{"formula": "Li2CaC2O6", "sg": "R-3", "xc": "r2SCAN+rVV10", "mean atomic volume [Å3/atom]": 10.4}
{"formula": "Pa2MnTl2S6", "sg": "C2/m", "xc": "r2SCAN+rVV10", "mean atomic volume [Å3/atom]": 27.6}